A Pt_Co center (next to 4 Co, 4 Ru and 4 Ta) in Ta2Ru3Co3 in P-4m2, #115 (1 out of 12) was studied in BLYP, where its density of states within about 0.4 eV of the Fermi level equals 1.076 states/eV per atom.
Within vdW-DF2, an I_Se center in Hf6FeSe2 in P31m, #157 (1 out of 6) is found to have a density of states within about 0.4 eV of the Fermi level of 0.716 states/eV per atom.
Within GGA-PBEsol, MgAg3Ga3(0001) in R-3, #148 (10.4 Å thick film) (remark: doubtful) is found to have a density of states within about 0.2 eV of the Fermi level of 0.326 states/eV per atom.
HfTaCN in P3m1, #156 was studied in r²SCAN, where its formation energy equals -1.21 eV/atom.
A Vac_Sn^{0} center (site 1 of 5) in ordered Sn0.5Ge0.4Si0.1 in Cm, #8 (30-site supercell, all Δμ = 0 relative to the elemental phases) was studied in GGA-PBEsol, where its formation energy equals 1.74 eV.
The (010) surface of CaAg2GeF8 in Cmmm (7.6 Å film) was studied in HISS, where its calculated band gap equals 5.06 eV.
Within PET-OMAD-S (machine-learned potential), Sn2GeSe3(11-20) in P3m1, #156 (6.2 Å thick film) is found to have a surface energy of 0.50 J/m2.
Within r²SCAN, a (100)-oriented surface of silver antimony disulfide (AgSbS2) in P4mm, #99 (11.0 Å thick film) is found to have a mean distance to the nearest neighbour of 2.479 Å, a distance between the film's outermost nuclei of 8.539 Å and a shortest distance between two atoms of 2.369 Å.
Within SCAN+rVV10, P substituting for Se (site 2 of 4) in Hf2SnS2Se4 in P3m1 (1 in 16) (remark: doubtful: the moment doesn't fit the electron count, so bands are partly filled on this k-mesh) is found to have a net spin moment of the cell of 0.563 μB and a largest spin moment on one atom of 0.084 μB.
Within MGGAC, Zn4SiGeO8 in I-4, #82 is found to have a mean electron effective mass of 0.32 m_e.
K2TlFeO4 in I-4, #82 was studied in rSCAN (remark: not the ground state), where its largest spin moment on one atom equals 3.900 μB.
A Vac_Fe^{0} center in FeIr2 in P21/m, #11 (periodic cell with 24 atoms) was studied in GGA-PBEsol, where its mean outward shift of the defect site's first shell of neighbours equals -0.011 Å and its largest shift of a host atom equals 0.040 Å.